Computed values

dissociative electron attachment to gas-phase RuCl2(CO) yielding Cl⁻ and RuCl(CO) by B2GP-PLYP-D3(BJ)//ωB97X-D3(BJ) (remark: not checked against measurements; a ground state's spin is unsure) -> thermochemical onset at 0 K -0.17 eV
ZrF4 (β polymorph), (-111) surface, ligand transfer F* + Si(CH3)4 → CH3* + SiF(CH3)3, which hands CH3 to a top Zr atom (originally bonded to 6 F), 1.80 nm² slab cell by transition-state theory on r2SCAN+rVV10 (remark: this method missed its lab check on barriers) -> log10 k (k in s⁻¹) at 150 °C, starting from the adsorbed state -10.5, log10 k (k in s⁻¹) at 250 °C, starting from the adsorbed state -6.3, log10 k (k in s⁻¹) at 350 °C, starting from the adsorbed state -3.5
reaction EtCpH* → (EtCp)* + H* on Al/Ir-terminated IrAl(110), EtCpH: 1-ethylcyclopentadiene by optB88-vdW//rev-vdW-DF2 (remark: not checked against measurements) -> reaction energy for separately adsorbed reactants and products -0.03 eV
polar dissociation of an isolated Co(SiCl3)(CO) molecule to Co(SiCl3)⁻ and CO⁺ by electron impact by B2GP-PLYP-D3(BJ)//ωB97X-D3(BJ) (remark: not checked against measurements; a ground state's spin is unsure) -> thermochemical onset at 0 K 14.00 eV
MoP in P-6m2, self-supporting film (orientation (0001), thickness 1.11 nm), 7 atomic layers, Mo-terminated on both sides, ordered H adlayer of 5.5 atoms/nm² on the top surface by PBEsol on rescaled r2SCAN geometries (remark: this method missed its lab check on elements' work functions) -> average work function of the top and bottom surfaces 4.22 eV
clean TiN(100) surface, reaction [CHO2]* + MoO2Cl2 → Cl* + [CHO2]MoO2Cl* at a full inhibitor layer of HCOOH (bound by HCOOH → CHO2* + ½ H2; 5.6 per nm²), less one molecule per cell,, surface cell area 1.78 nm², p = 10 Pa by transition-state theory on rev-vdW-DF2//r2SCAN+rVV10 (remark: not checked against measurements; with estimated vibrations) -> log10 of the surface reaction rate constant relative to the adsorbed state, k in s⁻¹, T = 400 °C 5.9
pristine W(110), reaction [C2H5S]* + HfCl4 → Cl* + [C2H5S]HfCl3* at a full inhibitor layer of diethyl sulfide (bound by Et2S → C2H5S* + C2H5*; 2.7 per nm²), surface cell area 1.48 nm², p = 10 Pa by transition-state theory on optB88-vdW//r2SCAN+rVV10 (remark: not checked against measurements; an unconfirmed saddle; the product can fall back, so it assumes a further step that takes 1 s; the separated products may be too high; with estimated vibrations) -> log10 of the net rate per site in s⁻¹ at 150 °C, for this reaction in the absence of competing ones -8.6, log10 of the net rate per site in s⁻¹ at 250 °C, for this reaction in the absence of competing ones -9.6, log10 of the net rate per site in s⁻¹ at 350 °C, for this reaction in the absence of competing ones -10.3
rutile GeO2, point defect Si(Ge), neutral, defect concentration 1 × 10²⁰ cm⁻³ by HSE06 (partly with r2SCAN force constants) + T-matrix and Boltzmann transport (remark: the same calculation in r2SCAN missed its lab check) -> κ_lat perpendicular to c at room temperature 40.8 W/(m·K), κ_L ∥ c at room temperature 64.5 W/(m·K)
amorphous In-Ga-Zn oxide (In:Ga:Zn = 2:2:1), O atom (bonded to 1 In, 1 Ga and 1 Zn; 2.78 Å from the defect) at interstitial H (charge -1; as H on metal; nearest metals Ga at 1.6 Å, Ga at 2.4 Å, Zn at 2.5 Å, Zn at 3.0 Å and In at 3.5 Å) by LAK on r2SCAN geometries (remark: such values missed their lab check; a learned potential made the glass; usually not the lowest form at this charge; includes a lasting rearrangement of the glass) -> C_Q(¹⁷O) 3.64 MHz
Au3Rb2 in Immm, structure optimized with r2SCAN, axes chosen so that c > b > a by PBEsol + Boltzmann transport with a constant mean free path (remark: the same calculation in r2SCAN missed its lab check; so anisotropic that a polycrystal's value can lie far from the mean) -> n_H(295 K) from the magnitude of the mean Hall coefficient 1.60 ×10²² cm⁻³, μ_H/λ at 295 K (mean free path λ in nm) 1.31 cm²/Vs
amorphous phase of InGaZnO4 (3 K/ps quench), O atom (bonded to 2 In, 1 Ga and 1 Zn; 2.95 Å from the defect) at interstitial H (charge +1; as a hydroxyl; nearest metals Ga at 2.5 Å, Zn at 2.7 Å, Zn at 2.7 Å, In at 2.8 Å and Zn at 2.8 Å) by DFT-r2SCAN (remark: such values missed their lab check; a learned potential made the glass) -> C_Q(¹⁷O) 4.22 MHz, EFG tensor asymmetry 0.37
cubic diamond (C), diffusion of the Sn(C)-V(C) complex, path: the lowest for long-range travel, charge -2 by DFT-HSE06 (remark: depends on the cell's size) -> activation barrier for hopping 10.35 eV
zinc- and titanium-codoped wurtzite AlN, with 12.5% and 12.5% of cation sites occupied, respectively, zero pressure, single Al36Zn6Ti6N48 SQS realization, uniform (no nucleation or domain walls) switching through the layered hexagonal structure by r2SCAN+rVV10 -> mean distance moved by the anions relative to the cations 1.159 Å, path-averaged Z* per anion -3.00 e
reaction [Pb(C3H4N2)(H2O)4]²⁺ ⇌ [Pb(C3H4N2)(OH)(H2O)2]⁺ + H2O + H⁺ in aqueous solution, ligand, in any protonation state: pyrazole by r2SCAN-D4/SMD//B3LYP-D4 with no outer waters and a literature proton hydration energy (remark: the same calculation in ωB97M-V/SMD missed its lab check; the method's mean absolute error on like measurements is 4.0 log units) -> pKa (25 °C) 3.9
interstitial F in amorphous Ga2O3, at a site where it rests at charge -1 as a fluoride ion, with F bonded to Ga at 1.94 Å, Ga at 2.13 Å, Fermi level at the conduction band minimum, against ½F2 by DD-PBE0 (remark: a learned potential made the glass; not checked against measurements; one site in one model) -> E_form, charge state -1 -4.17 eV
low quartz (O2Si), point defect Y(Si), charge -1, atom: Si with 4 O at 1.57 to 1.64 Å, 3.3 Å from the defect by HSE06 ΔSCF on r2SCAN geometries (remark: such values missed their lab check; the frozen core may make Si's shifts 10 to 20% too large) -> change in silicon 2p binding energy from its perfect-crystal value -1.60 eV
Nb2N in P-31m, interstitial Co by DFT-r2SCAN (remark: not checked against measurements) -> heat of solution of Co from bulk cobalt 3.51 eV
gaseous MoBr(CO)3⁺, triplet, cation of: bromotricarbonylmolybdenum by PBE0-D3(BJ)//ωB97X-D3(BJ) -> quintet-state electronic energy with respect to the triplet state 0.45 eV
the gas-phase reaction GeH3(NEt2) → GeH2(NEt2) + H by ωB97M(2)//PBE0-D3(BJ) -> BDE at 298 K 333.3 kJ/mol
in-plane C diffusion at the Rh(111)/TiN(111) coincidence interface (Ti-terminated TiN), 16:13 heterointerface supercell, azimuthal angle 13.9°, misfit strain of -0.4% and -0.4% accommodated in TiN by DFT-PBEsol (remark: the same calculation in r2SCAN missed its lab check; an idealized interface; metastable, as the host can rebuild around the defect) -> excess energy of C on a substitutional site over the most favorable C configuration there 2.00 eV
gas-phase dissociation HfCp2F → HfCpF + Cp by B2GP-PLYP-D3(BJ)//ωB97X-D3(BJ) (remark: not checked against measurements) -> energy required to break the bond at T = 0 K 4.67 eV
NiSi in Pnma, point defect Mn(Si) by RPBE + defect scattering theory (remark: not checked against measurements) -> direction-averaged residual resistivity per atomic percent in the dilute limit 9.07 μΩ cm per at.%
zinc-blende InP in F-43m, Ta on In's site, charge +2 by DFT-r2SCAN -> Ta off-site displacement Δr 0.01 Å
gaseous Si(SiMe3)Cl3, name: trichloro(trimethylsilyl)silane by r2SCAN-D4//ωB97X-D3(BJ) (remark: not checked against measurements) -> electron affinity (adiabatic) 0.58 eV, anion VDE 2.59 eV
AgCl (100), reaction Ag* + Cl* + SMe2(g) → Ag vacancy + AgCl(SMe2)(g) at a top Ag atom (originally bonded to 4 Cl), 1.81 nm² slab cell by ωB97M-V//r2SCAN+rVV10 (remark: not checked against measurements; the whole slab distorted, so it may not be the real surface) -> net reaction energy per atom removed 1.85 eV
rutile O2Ti in P42/mnm, point defect B(O), chemical potentials referenced to the elemental phases by r2SCAN with HSE06 band edges (remark: an unsure finite-size correction; not checked against measurements) -> formation energy for E_F in the middle of the band gap -2.30 eV, energetically most favorable charge state, Fermi level halfway between VBM and CBM 5 e
CHCHCHCHCHCHCHC adsorbate on the aluminum-terminated (001) face of θ-CuAl2 by RPBE//rev-vdW-DF2 (remark: the same calculation in rev-vdW-DF2 missed its lab check) -> formation energy relative to CH4(g) and H2(g) 10.64 eV
an O vacancy with added N near the interface of amorphous Al2O3 on amorphous InGaZnO4, 2.5 Å into the amorphous InGaZnO4 from interface 2 by HISS (remark: one site in one model; a nearby site is lower; a lower state of another sort isn't counted; a lower structure may be missing; includes a wider rearrangement of the stack; an unsure charge correction; not checked against measurements) -> N binding energy with E_F at the valence band edge of a-InGaZnO4 (free-atom reference, positive = bound) 5.85 eV, N binding energy with E_F at midgap of a-InGaZnO4 (free-atom reference, positive = bound) 4.07 eV
Rh in Fm-3m, F bound to a monovacancy, F coordination: 9 Rh, incl. E_f(vacancy), F source: HF, H2 released by PBEsol on rescaled r2SCAN geometries (remark: not checked against measurements) -> E_sol (no ZPE) 4.36 eV, heat of solution with the ZPE correction calculated in r2SCAN 4.27 eV
amorphous InGaZnO_x (In/Ga/Zn molar ratio 3/2/1), In atom (bonded to 5 O and 1 H; to 5 O without the defect; 1.97 Å from the defect) at an O vacancy holding one H (charge +1; as H on metal; the missing O was bonded to 2 In and 2 Ga; nearest metals Ga at 2.1 Å, In at 2.2 Å, In at 2.2 Å, Ga at 2.4 Å and In at 3.5 Å) by DFT-r2SCAN (remark: such values missed their lab check, which had only other elements; a learned potential made the glass) -> ¹¹⁵In NMR quadrupolar coupling parameter C_Q -211 MHz, EFG tensor asymmetry 0.25
amorphous InZnO_x (In/Zn = 1/3), O atom (bonded to 3 Zn; to 4 Zn without the defect; 1.67 Å from the defect) at interstitial H (charge -1; as a hydroxyl; nearest metals Zn at 2.3 Å, Zn at 2.4 Å, Zn at 2.5 Å, Zn at 2.7 Å and Zn at 2.9 Å) by DFT-r2SCAN (remark: such values missed their lab check; a learned potential made the glass; it may ionize in a larger cell; metals trap two of the electrons, and in HSE06 such forms are almost never as stable as charge +1; includes a lasting rearrangement of the glass) -> C_Q(¹⁷O) 2.31 MHz, EFG tensor asymmetry 0.80
pristine Cu(111), reaction Hf(NMe2)4 → C8H23HfN4* + H* (by C-H scission; Hf(NMe2)4 = tetrakis(dimethylamido)hafnium) at a full inhibitor layer of butyl(dimethylamino)dimethylsilane (bound by SiMe2(nBu)(NMe2) → SiC8H20N* + ½ H2; 1.3 per nm²), in-plane cell area 1.48 nm² by rev-vdW-DF2//r2SCAN+rVV10 (remark: not checked against measurements) -> energy of the transition state with respect to the separated reactants 0.63 eV, surface reaction barrier starting from the adsorbed state 1.37 eV, reaction energy with the products still adsorbed, referenced to the separated reactants 0.33 eV